Within r2SCAN, Ir self-diffusion along the coincidence interface of Ir(111) with Ti-terminated TiN(111) (coincidence-site match of 16:13 surface cells, θ = 13.9°, TiN strain 0.8%, 0.8%) (remark: this method missed its lab check; an idealized interface) is found to have an Em^SIA along [-101] for Ir of 2.72 eV and an Em^SIA along [1-21] for Ir of 2.72 eV.